First-principles data

Within r2SCAN+rVV10, the band of the Si-O stretch of OH bonded to Si (mixed with the bend of OH bonded to Si; motion of the slab's own bonds; 6 modes per cell) at the reacting site before the step O-H* + SiMe3(NC4H8) → O-SiMe2(NC4H8)* + CH4 on hydroxylated (101) face of α-cristobalite SiO2 with 4.9 OH nm⁻² present as single silanols (1.6 nm² cell) (remark: not checked against measurements) is found to have an infrared intensity (per cell, field normal to the surface) of 470 km/mol.